Calculated properties

Crystal & Symmetry & Case & Functional & Remark & Result \\
\hline
Ti₁₀BC₅Si₄ & P2/m, monoclinic & - & GGA-PBEsol & - & density of states within about 0.4 eV of the Fermi energy 0.321 states/eV per atom; ΔE_mix vs. R3̄m Ti₅C₃Si₂ and R3̄m Ti₅B₃Si₂ -4.217 meV per atom \\
CoIrSrB₂ & I4̄m2, tetragonal & - & r2SCAN+rVV10 & - & density of states within about 0.2 eV of the Fermi energy 0.202 states/eV per atom \\
GaIn₃TeSe₂S & P2/m, monoclinic & - & r2SCAN+D3(BJ) & - & directional harmonic mean hole mass ⟨1/mh*⟩⁻¹ 0.255 mₑ; ΔE_mix vs. P2/m Ga₄TeSe₂S and P2/m In₄TeSe₂S 30.03 meV per atom \\
Cu3Au-type Pt₃Ti & - & - & WC & - & density of states within about 0.4 eV of the Fermi energy 0.752 states/eV per atom \\
Pd₂BaGe (112̄0) surface & R3̄m, rhombohedral & t_film = 4.4 Å & GGA-PBEsol & - & density of states within about 0.2 eV of the Fermi energy 0.356 states/eV per atom \\
SrIr2Si2 & P4/nmm & - & MACE-MPA-0 (machine-learned potential) & - & minimum optical phonon frequency ω_min at the Γ point (imaginary modes negative) 57.98 1/cm \\
black orthorhombic PbCsI₃ & - & - & HSE12s & - & calculated Eg 3.20 eV \\
CrTa₂S₆ & C2/m, monoclinic & free-standing 2D crystal, 1 ML & PBEsol+SOC & - & calculated Eg 0.00 eV \\
BiSc₅Se₄ (001) surface & Immm, orthorhombic & t_film = 9.7 Å & r²SCAN & - & density of states within about 0.2 eV of the Fermi energy 0.667 states/eV per atom \\
CuAuZr (112̄0) surface & P6̄m2, hexagonal & t_film = 13.4 Å & HSE & - & workfunction 4.22 eV \\
Gd₃MgO & R3̄m, rhombohedral & Zn substitutional on Mg (Zn_Mg), 1 out of 6 & GGA-PBEsol & - & substitution energy -0.25 eV \\
Ni₄Ti (110) surface & I4/m, tetragonal & t_film = 7.9 Å & GGA-PBEsol & - & workfunction 4.49 eV \\
Cu₃Ni₂Y₂ & C2/m, monoclinic & neutral Cu vacancy defect (Vac_Cu) (6-fold site), 28-atom supercell & GGA-PBEsol & - & mean outward displacement of first-shell atoms from the defect site -0.009 angstrom; displacement d_max of the most displaced host atom 0.128 angstrom \\
Zr₃S₂Se₄ & C2/m, monoclinic & free-standing 2D crystal, 2 monolayers & rVV10 & - & ionisation energy 5.85 eV \\
Pt₃Co & - & (111)-oriented film, thickness of about 11 Å, with substitution of the outermost Co by Ti & GGA-PBEsol & - & net spin moment 0.43 μB/atom \\
In₂PSb & P3̄m1, trigonal & - & r²SCAN & - & density of states within about 0.4 eV of the Fermi energy 0.402 states/eV per atom \\
In2MnNiO6 & P21/c & (010) surface, 5.3 Å film & HSE & - & average distance from each atom to its closest neighbor 1.913 angstrom; film thickness (nucleus to nucleus) 4.795 angstrom; shortest interatomic contact 1.781 angstrom \\
WTi₂Ge₂ & P4/mbm, tetragonal & neutral H in an interstitial position (Hᵢ), 30-atom supercell & rev-vdW-DF2 & - & density of states within about 0.4 eV of the Fermi energy 0.462 states/eV per atom \\
RhTiP & F4̄3m, cubic & - & PET-OMAD-S (machine-learned potential) & - & compression modulus 190 GPa \\
monoclinic CaC₂-III & - & B substitutional on C (B_C) (5-fold site), 1 out of 16 & r2SCAN+D4 & - & total magnetic moment per cell 1 μ_B; maximum local spin moment 0.182 μ_B \\
RhBa₃C₃N₃ (0001) surface & P6₃/m, hexagonal & t_film = 5.7 Å & HSE & - & calculated Eg 0.53 eV \\
NaGaAs & C2/m & neutral Ga-on-As antisite, 36-atom cell & r2SCAN+D3(BJ) & - & calculated ε(lowest unoccupied) − ε(highest occupied) 0.000 eV \\
Sn₂AgPdLa (100) surface & P4/nmm, tetragonal & t_film = 9.1 Å & rMS-RPBEl & doubtful: it includes the strain energy of another functional's geometry & surface energy σ 0.96 J m-2 \\
SnGaFeZr₆ & P6̄, hexagonal & - & PET-OMat-S (machine-learned potential) & - & compression modulus 102 GPa \\